Relaxed structures from a DFT study of Ag at the coincidence interface of Mo(110) with Si-terminated 3C-SiC(111)

They can include metastable forms and reference structures, such as a clean host or a free molecule. Learned potentials proposed many of the starting structures, and made any amorphous part.

A slab (AgC40Mo70Si40, net moment 8.8 μB), relaxed in r2SCAN with the first 32 atoms held:
151
Lattice="-2.7286 7.7175 0 -10.9142 0 0 0 0 34.14" pbc="T T F"
Si -5.492 0.038 13.994
Si -0.035 0.038 13.994
Si -10.912 3.148 14.042
Si -5.455 3.148 14.042
Si -8.202 4.701 14.045
Si -2.745 4.701 14.045
Si -10.917 6.227 13.978
Si -5.46 6.227 13.978
Si -8.182 1.572 14.055
Si -2.725 1.572 14.055
C -7.278 0.025 14.513
C -1.821 0.025 14.513
C -10.006 4.699 14.537
C -4.549 4.699 14.537
C -12.711 6.24 14.628
C -7.254 6.24 14.628
C -7.26 3.145 14.731
C -1.803 3.145 14.731
C -10.028 1.592 14.758
C -4.571 1.592 14.758
Mo -12.339 5.031 16.548
Mo -6.882 5.031 16.548
Mo -11.343 2.441 16.65
Mo -8.581 2.448 16.601
Mo -5.886 2.441 16.65
Mo -3.124 2.448 16.601
Mo -13.046 7.61 16.584
Mo -10.358 7.602 16.65
Mo -7.589 7.61 16.584
Mo -4.901 7.602 16.65
Mo -9.587 5.02 16.657
Mo -4.13 5.02 16.657
Ag -9.122 0.056 4.515
Si -5.518 0.047 6.515
Si -10.913 0.051 6.474
Si -8.266 1.544 6.47
Si -2.779 1.593 6.493
Si -10.968 3.132 6.51
Si -5.512 3.13 6.489
Si -8.242 4.679 6.48
Si -2.776 4.686 6.516
Si -5.503 6.22 6.488
Si -10.991 6.268 6.471
C -7.309 0.048 7.142
C -1.839 0.048 7.06
C -10.057 1.606 7.141
C -4.591 1.592 7.095
C -7.337 3.114 7.055
C -1.867 3.134 7.099
C -10.061 4.7 7.059
C -4.594 4.675 7.092
C -12.781 6.216 7.14
C -7.316 6.218 7.087
Si -7.308 0.048 9.017
Si -1.845 0.047 8.982
Si -10.047 1.598 9.018
Si -4.587 1.595 8.999
Si -7.323 3.126 8.978
Si -1.859 3.133 9.002
Si -10.044 4.687 8.982
Si -4.585 4.677 8.996
Si -12.768 6.22 9.017
Si -7.309 6.219 8.991
C -9.122 0.055 9.621
C -3.66 0.052 9.593
C -6.4 1.595 9.621
C -0.948 1.589 9.623
C -9.128 3.145 9.614
C -3.671 3.137 9.619
C -11.849 4.67 9.611
C -6.399 4.666 9.594
C -9.115 6.218 9.614
C -3.665 6.22 9.614
Si -3.653 0.049 11.492
Si -9.112 0.051 11.504
Si -6.394 1.597 11.515
Si -0.94 1.591 11.518
Si -9.119 3.144 11.517
Si -3.664 3.14 11.52
Si -11.841 4.673 11.503
Si -6.389 4.672 11.495
Si -9.113 6.215 11.507
Si -3.661 6.217 11.508
C -10.915 0.052 12.114
C -5.455 0.053 12.107
C -8.213 1.607 12.144
C -2.758 1.604 12.143
C -10.936 3.122 12.139
C -5.479 3.125 12.139
C -8.183 4.675 12.133
C -2.727 4.675 12.13
C -10.932 6.219 12.085
C -5.479 6.218 12.08
Mo -9.499 1.161 18.833
Mo -6.763 1.179 18.795
Mo -4.043 1.16 18.834
Mo -1.304 1.177 18.792
Mo -10.444 3.726 18.786
Mo -7.709 3.746 18.82
Mo -4.989 3.727 18.782
Mo -2.251 3.746 18.822
Mo -11.348 6.299 18.824
Mo -8.594 6.313 18.837
Mo -5.895 6.3 18.827
Mo -3.133 6.313 18.839
Mo -11.338 2.453 21.038
Mo -8.608 2.452 21.036
Mo -5.876 2.452 21.037
Mo -3.151 2.452 21.014
Mo -12.234 5.017 21.046
Mo -6.787 5.024 21.029
Mo -13.153 7.595 21.026
Mo -7.707 7.602 21.042
Mo -9.516 5.037 21.053
Mo -4.057 5.03 21.051
Mo -10.427 7.586 21.06
Mo -4.972 7.594 21.059
Mo -9.52 1.168 23.275
Mo -6.792 1.151 23.275
Mo -4.071 1.158 23.276
Mo -1.333 1.169 23.25
Mo -7.699 3.738 23.273
Mo -4.969 3.735 23.254
Mo -2.234 3.748 23.274
Mo -10.425 3.754 23.279
Mo -11.337 6.321 23.285
Mo -8.61 6.301 23.287
Mo -5.888 6.314 23.254
Mo -3.144 6.308 23.256
Mo -5.898 2.447 25.494
Mo -11.323 2.46 25.495
Mo -8.609 2.453 25.471
Mo -3.152 2.453 25.511
Mo -12.252 5.037 25.541
Mo -9.531 5.031 25.523
Mo -6.804 5.031 25.505
Mo -4.071 5.029 25.478
Mo -13.146 7.592 25.504
Mo -10.419 7.593 25.524
Mo -7.698 7.586 25.541
Mo -4.964 7.594 25.48
Mo -1.3 1.123 27.63
Mo -9.609 1.23 27.611
Mo -4.009 1.187 27.568
Mo -6.825 1.299 27.571
Mo -10.399 3.607 27.568
Mo -7.611 3.675 27.613
Mo -2.301 3.72 27.569
Mo -5.008 3.781 27.63
Mo -5.772 6.292 27.633
Mo -3.264 6.334 27.633
